DFT results

[DFT (PBEsol)] Y6GeTe3Se2 (space group C2/m): lowest zone-centre optic mode frequency (negative when imaginary) = 66.57 cm-1
[MACE-MPA-0 (machine-learned potential)] CsSrP (space group P4/nmm): lowest zone-centre optic mode frequency (negative when imaginary) = 49.39 cm-1
[hybrid DFT (HSE06)] GaHfZr2N4 (space group P2/m): lowest zone-centre optic mode frequency (negative when imaginary) = 97.05 cm-1
[MACE-MPA-0 (machine-learned potential)] FeCo4Ga3 (space group Pmmm): lowest zone-centre optic mode frequency (negative when imaginary) = 91.39 cm-1
[PET-MAD-S 1.6+D3(BJ) (machine-learned potential)] C10F4N4S4 (space group P21/c), lattice parameters set to C10H4N4S4 values: lowest zone-centre optic mode frequency (negative when imaginary) = 33.14 cm-1
[SevenNet-0 (machine-learned potential)] TlNbF8 (space group Amm2): lowest zone-centre optic mode frequency (negative when imaginary) = 23.96 cm-1
[rigid-ion Morse (force field)] MgSc2SnO6 (space group R3): lowest zone-centre optic mode frequency (negative when imaginary) = 205.0 cm-1
[DFT (PBEsol)] ZnCl2, atomically thin sheet, isotropic in-plane strain of +0.75%: lowest zone-centre optic mode frequency (negative when imaginary) = 124.7 cm-1
[SevenNet-l3i5 (machine-learned potential)] Al2BNP2 (space group Cm): lowest zone-centre optic mode frequency (negative when imaginary) = 169.0 cm-1
[r2SCAN+D3(BJ)] C6H3F5O3Se (space group P-1): lowest zone-centre optic mode frequency (negative when imaginary) = 17.62 cm-1
[PET-OMat-S (machine-learned potential)] LaLuCu2Ni2 (space group P-3m1): lowest zone-centre optic mode frequency (negative when imaginary) = 66.15 cm-1
[PET-OMat-S (machine-learned potential)] Cu5WSi4 (space group P4/mmm): lowest zone-centre optic mode frequency (negative when imaginary) = 43.68 cm-1
[MACE-MPA-0 (machine-learned potential)] MoRh2 (space group I4/mmm): lowest zone-centre optic mode frequency (negative when imaginary) = 118.9 cm-1
[SevenNet-0 (machine-learned potential)] La6In2SnGe (space group F222): lowest zone-centre optic mode frequency (negative when imaginary) = 26.17 cm-1
[PET-OMat-S (machine-learned potential)] Zr5Co (space group Cmmm): lowest zone-centre optic mode frequency (negative when imaginary) = -54.82 cm-1
[DFT (PBEsol)] Lu2SnSe (space group R-3m): lowest zone-centre optic mode frequency (negative when imaginary) = 84.81 cm-1
[DFT (PBEsol)] Ti2Au4Cd3 (space group P-3m1): lowest zone-centre optic mode frequency (negative when imaginary) = 40.91 cm-1
[DFT (PBEsol)] Al2Ti2O7 (space group C2/m): lowest zone-centre optic mode frequency (negative when imaginary) = -154.7 cm-1
[DFT (LDA)] PbSnGePAs (space group P1): lowest zone-centre optic mode frequency (negative when imaginary) = 56.48 cm-1
[DFT (PBEsol)] Mg4SeSTe2 (space group Aem2): lowest zone-centre optic mode frequency (negative when imaginary) = 39.69 cm-1
[DFT (r2SCAN)] MnNiAl2 (space group P4/mmm): lowest zone-centre optic mode frequency (negative when imaginary) = 178.5 cm-1
[DFT (PBEsol)] Mn4C (space group Pm-3m) (remark: doubtful): lowest zone-centre optic mode frequency (negative when imaginary) = 165.8 cm-1
[PET-MAD-S 1.6 (machine-learned potential)] Al4GaP5 (space group I-4): lowest zone-centre optic mode frequency (negative when imaginary) = 137.7 cm-1
[PET-OMat-S (machine-learned potential)] MoAgPt (space group Cmmm): lowest zone-centre optic mode frequency (negative when imaginary) = -84.76 cm-1